formula	symmetry	case	theory	calculated bandgap [eV]
Al5PAsSb3	Imm2	(010)-oriented surface, 8.4 Å thick layer	HSE06	1.21